DFT results

α-cristobalite SiO2(101) surface with 4.9 Cl atoms per nm², MoCl5 adsorbed, in-plane cell area 1.63 nm² | r²SCAN+rVV10 (remark: not checked against measurements) | adsorption energy of the intact molecule, negative when bound: -0.39 eV
bare TiN(100), Mo(CO)6 adsorbed on a full inhibitor layer of trimethoxy(phenyl)silane (bound by SiPh(OMe)3 → SiC8H11O2* + CH3O*; 1.1 per nm²), less one molecule per cell,, 1.78 nm² cell | r²SCAN+rVV10 (remark: not checked against measurements; its electronic state is in doubt) | adsorption energy of the intact molecule, negative when bound: -1.98 eV
bare (0001) face of ruthenium, bis(ethylcyclopentadienyl)ruthenium adsorbed on a full inhibitor layer of pinacolborane (bound by HBpin → BC6H12O2* + ½ H2; 2.5 per nm²), in-plane cell area 1.57 nm² | optB88-vdW//r²SCAN+rVV10 (remark: not checked against measurements) | adsorption energy of the intact molecule, negative when bound: -0.81 eV
OH-terminated amorphous HfO2 (6.7 groups/nm²) with Mo(C6H6)* from Mo(C6H6)2 adsorption (C6H6 given off as the byproduct), H2 adsorbed, in-plane cell area 1.19 nm² | r²SCAN+rVV10 (remark: not checked against measurements; one patch of a glass that a learned potential made; the precursor's own reaction is doubtful; the reference surface relaxed to a lower form) | adsorption energy of the intact molecule, negative when bound: -0.11 eV
bare Mo(110), H2 adsorbed on a full inhibitor layer of trimethoxy(propyl)silane (bound by Si(nPr)(OMe)3 → SiC5H13O2* + CH2O* + ½ H2; 2.0 per nm²), 1.54 nm² cell | RPBE//r²SCAN+rVV10 (remark: r2SCAN+rVV10 missed its lab check on layers' densities and losses) | adsorption energy of the intact molecule, negative when bound: 0.03 eV
adsorbate-free amorphous Al2O3, tricarbonyl(trimethylenemethane)ruthenium adsorbed on a full inhibitor layer of (dimethylamino)trimethylsilane (bound by SiMe3(NMe2) → SiC4H12N* + CH3*; 0.9 per nm²), in-plane cell area 1.11 nm² | ωB97M-V//r²SCAN+rVV10 (remark: not checked against measurements; one patch of a glass that a learned potential made) | adsorption energy of the intact molecule, negative when bound: -0.96 eV
bare (110) face of tungsten, tris(cyclopentadienyl)lanthanum adsorbed on a full inhibitor layer of butanethiol (bound by BuSH → C4H9S* + ½ H2; 6.1 per nm²), less one molecule per cell,, in-plane cell area 1.48 nm² | optB88-vdW//r²SCAN+rVV10 (remark: not checked against measurements; the reference layer relaxed to a lower form) | adsorption energy of the intact molecule, negative when bound: -1.02 eV
pristine C54-TiSi2(001), H2O adsorbed on a full inhibitor layer of pyridine (bound by pyridine → C5H4N* + H*; 3.8 per nm²), in-plane cell area 1.57 nm² | r²SCAN+rVV10 (remark: this method missed its lab check on layers' densities and losses; the slab has a lower form) | adsorption energy of the intact molecule, negative when bound: -0.44 eV
Si0.5Ge0.5(100), with OH on each dimer's Si and H on its Ge, on alternate sides of the row, bis(ethylcyclopentadienyl)ruthenium adsorbed on a full inhibitor layer of (dimethylamino)trimethylsilane (bound by SiMe3(NMe2) + H* → SiC3H9* + C2H7N; 3.3 per nm²), 1.22 nm² cell | HSE06-D3(BJ)//r²SCAN+rVV10 (remark: not checked against measurements; one random arrangement of the alloy) | adsorption energy of the intact molecule, negative when bound: -0.58 eV
disordered RuO2 layer on Ru(0001), with 3.8 OH per nm² (a model of ruthenium's native oxide), carrying the product of WF6 → WF5* + F* (with further changes of bonds), H2 adsorbed, in-plane cell area 1.57 nm² | r²SCAN+rVV10 (remark: not checked against measurements; one patch of a glass that a learned potential made; the precursor's own reaction is doubtful) | adsorption energy of the intact molecule, negative when bound: -0.10 eV
2×1-reconstructed Ge(100) with both atoms of each dimer terminated by one H apiece, MoF6 adsorbed, in-plane cell area 1.28 nm² | HSE06-D3(BJ)//r²SCAN+rVV10 (remark: not checked against measurements; an electron probably moves on adsorption; its electronic state is in doubt) | adsorption energy of the intact molecule, negative when bound: -0.68 eV
bare (111) face of copper, HfCl4 adsorbed on a full inhibitor layer of isopropanol (bound by iPrOH → C3H7O* + ½ H2; 3.4 per nm²), in-plane cell area 1.48 nm² | optB88-vdW//r²SCAN+rVV10 (remark: not checked against measurements; the adsorbed precursor has a lower state, perhaps behind a barrier) | adsorption energy of the intact molecule, negative when bound: -0.59 eV
amorphous WO3 with 4.1 OH per nm² (a model of tungsten's native oxide), carrying the product of O-H* + Ru(acac)2(CO)2 → O-Ru(acac)(CO)2* + Hacac, H2 adsorbed, in-plane cell area 1.46 nm² | HSE06-D3(BJ)//r²SCAN+rVV10 (remark: not checked against measurements; one patch of a glass that a learned potential made; the precursor's own reaction is doubtful) | adsorption energy of the intact molecule, negative when bound: -0.20 eV
GaN(0001), with OH on three in four of the top Ga atoms and H2O on the rest, bis(ethylcyclopentadienyl)ruthenium adsorbed, 1.05 nm² cell | r²SCAN+rVV10 (remark: not checked against measurements; the polar slab has an unscreened field; the slab has a lower form) | adsorption energy of the intact molecule, negative when bound: -0.84 eV
β-Si3N4(0001) with 6.0 OH and 6.0 NH per nm², carrying the product of O-H* + RuCp2 → O-Ru(C5H5)* + CpH, H2 adsorbed, in-plane cell area 1.50 nm² | HSE06-D3(BJ)//r²SCAN+rVV10 (remark: not checked against measurements; the slab has a lower form) | adsorption energy of the intact molecule, negative when bound: -0.64 eV
amorphous MoO3 with 4.1 OH per nm² (a model of molybdenum's native oxide), carrying the product of O-H* + Ru(EtCp)2 → O-Ru(EtCp)* + EtCpH, H2 adsorbed, in-plane cell area 1.46 nm² | rev-vdW-DF2//r²SCAN+rVV10 (remark: not checked against measurements; one patch of a glass that a learned potential made; the reference surface relaxed to a lower form) | adsorption energy of the intact molecule, negative when bound: -0.10 eV